Q: What does DFT (PBEsol) give for Y4Al4Ge3Si (Amm2) (+1% biaxial strain in the (001) plane)?
A: The largest Ge–ligand distance in the first coordination shell is 3.035 angstrom and the ε_zz (z normal to the (001) plane) is -0.648 %.